Computed values

Crystal, Symmetry, Case, Functional, Remark, Result
"freestanding HfO2 membrane with (101) faces and 8 cation layers, derived from the polar oIII polymorph (Pca2_1)", -, "1×2 slab, polar c axis, OH⁻ and H⁺ adsorbed on the positive and negative faces respectively, 1 of each per 73 Å² cell", r²SCAN on r²SCAN+rVV10 geometries, not checked against measurements; sensitive to the arrangement of H, vacuum level of the positively polarized surface relative to the negatively polarized surface -0.93 eV
8-formula-unit perovskite SrHfO3 cell containing 2 Al in place of Hf and 1 vacant O site, -, "lowest arrangement found, stress-free, space group Amm2, pseudocubic axes a ≤ b ≤ c, single domain at 0 K and fixed strain", r²SCAN+rVV10 with PBEsol's Born charges and ε∞, this method missed its lab check, minimum principal static relative permittivity 20.3; intermediate principal static dielectric constant 26.6; maximum principal static relative permittivity 27.6
HCOOH* → COOH* + H* on Rh(111) precovered with 9.9 CO/nm², -, lateral cell area: 1.01 nm², harmonic transition-state theory on RPBE//rev-vdW-DF2, -, "log10 k_b (s⁻¹ per site, unit coverages) at 300 °C 6.4; log10(reaction probability per collision from the gas) at 300 °C, site blocking by the layer ignored -18.8"
gas-phase dissociative ionization e⁻ + Ge(CH2SiMe3)Cl3 → GeCl3⁺ + CH2SiMe3 + 2 e⁻, -, -, PBE0-D3(BJ)//ωB97X-D3(BJ), not checked against measurements, 0 K thermochemical threshold energy 11.86 eV
gaseous [LiBr]2, -, name: lithium bromide dimer, ωB97X-D3(BJ), -, internuclear separation R(Li–Li) 2.641 Å; shortest Li–Br distance 2.332 Å
the gas-phase reaction [PbCl2]2 → 2 PbCl2, -, -, CCSD(T)//PBE0-D3(BJ), not checked against measurements, enthalpy change of dissociation at 298 K 128.0 kJ mol⁻¹
EtCOOH adsorbed on bare RuAl(110), -, "coverage 1.00 per nm², intact", r²SCAN+rVV10, -, sum of the net atomic Bader charges over the adsorbate -0.83 e; change in surface work function due to the adsorbate -0.80 eV
"Si-substituted HfO2 (monoclinic, P21/c) with a Si cation fraction of 6.25%", -, "in-plane lattice fixed to the polar phase's (001) plane at -3% biaxial strain, most stable orientation of this phase, one Hf30Si2O64 special quasirandom structure", HSE06 on r²SCAN+rVV10 geometries, not checked against measurements, "highest occupied state relative to that of the polar Pca2_1 film (anion alignment) 0.14 eV; conduction band edge relative to that of the polar Pca21 film, with levels aligned at the anions -0.34 eV"
zinc-blende GaP, F-43m, Hf on Ga's site, DD-RSH-CAM, "spin-orbit coupling matters here, and is left out; less sure for a partly filled d or f shell; this method missed its lab check", charge-state transition level (+1/0) referenced to the VBM 1.64 eV; charge-state transition level (+1/0) under the CBM 0.67 eV; charge-state transition level (0/−1) referenced to the VBM 2.14 eV; charge-state transition level (0/−1) under the CBM 0.17 eV
an extra Al atom in amorphous Ta50C25N25, -, "relaxed from the largest voids, mean over sites", PBEsol on r²SCAN geometries, the same calculation in r2SCAN missed its lab check; a learned potential made the glass; the glass settled further at some sites; single hops understate the barrier to diffusion, "single-hop diffusion barrier, easiest hop 1.92 eV; solution energy at the saddle point of the lowest-barrier hop, relative to bulk Al 1.85 eV"
aluminum, Fm-3m, "Cu-S pair (Cu on Al's site and S off-centre on a vacant Al site), 108-site supercell, pair separation 4.34 Å, lattice-site separation 3.99 Å, no common host neighbors, S coordinated by 3 Al", r²SCAN, -, change in relaxation volume upon pair formation 0.5 Å^3; largest shift in position of any host atom 0.12 Å; net Bader charge of copper -0.83 e; minimum Cu-Al distance 2.71 Å; off-centre shift of copper relative to its lattice site 0.09 Å; net Bader charge of sulfur -1.78 e
V_O with added N near the a-HfO2/a-In2O3 interface, -, "in the amorphous HfO2, 5.4 Å away from interface 1", r²SCAN, one site in one model; shallow levels aren't counted; the defect moves or rebonds away from this site; includes a wider rearrangement of the stack, stable charge state at the a-In2O3 VBM 4 e; most stable charge state when E_F lies at the CBM of a-In2O3 -1 e
amorphous HfO2/amorphous InGaZnO4 heterostructure, -, "interstitial H (charge +1; 0.5 Å into the amorphous HfO2 from the interface; nearest its centre are H at 0.0 Å, O at 1.0 Å and O at 2.2 Å) in a stack", PBEsol on HSE06 geometries, atoms' shifts narrowly missed their lab check; one small model of the interface, "initial-state O 1s core-electron binding energy shift (ΔCEBE) induced by the defect on one atom lying 3.3 Å from its centre, the higher in value of 2 classes at that radius 0.37 eV; defect-induced O 1s core-level binding energy shift (initial-state approximation, single atom at 3.5 Å from the defect centre, lower-valued of 2 groups there) 0.13 eV; initial-state O 1s core-electron binding energy shift (ΔCEBE) induced by the defect on one atom lying 3.5 Å from its centre, the higher in value of 2 classes at that radius 0.19 eV; initial-state Hf 4f XPS shift produced by the defect at a single atomic site 3.6 Å from its center 0.20 eV"
"process e⁻ + Fe(CO)(NO)2 → Fe(CO)(NO)⁻ + NO (DEA, gas phase)", -, -, ωB97M-V//ωB97X-D3(BJ), not checked against measurements; spin-contaminated, 0 K thermochemical threshold energy 0.60 eV
amorphous In-Ga oxide (In:Ga = 1:5), -, "Ga atom (neighbours O at 1.78, 1.84 and 1.87 Å; nearest metal In at 2.67 Å; 2.27 Å from the defect) at an O vacancy holding one H (charge 0; as H on metal; the missing O was bonded to 1 In and 2 Ga; nearest metals In at 1.9 Å, Ga at 2.0 Å, Ga at 2.3 Å, Ga at 3.2 Å and Ga at 3.6 Å)", LAK on r²SCAN geometries, a learned potential made the glass; this form is never the stable one in HSE06, s-projected atomic spin population (PAW sphere) 0.064 electrons; p-electron spin moment of the atom within its PAW sphere 0.096 electrons; d-orbital spin population in the atom's PAW sphere 0.012 electrons
α-cristobalite SiO2(101) with a surface Si–CH3 density of 4.9 nm⁻², -, "O atom (in CO; bonded to C) of reacted CO (turned into C2H3O (with CH3 from the slab, on Si)), surface concentration Γ = 0.61 nm⁻²", r²SCAN+rVV10, other products may be lower, d_O-C 1.22 Å; z − z(top heavy atom of the adsorbate-free surface) 0.0 Å